OFR2 run on RuPtO4 (P21/c), neutral B_i, supercell size: 24 atoms, reference: pure elements (remark: doubtful: it includes the strain energy of another functional's geometry) finished: formation energy = -0.61 eV
r²SCAN run on Ta6Mo (R-3) finished: unit-cell edge length a = 12.23 Å, length of lattice vector c = 2.860 Å, density ρ = 15.88 g/cm3, avg. NN distance rNN = 2.795 Å, minimum atomic pair distance r_min = 2.795 Å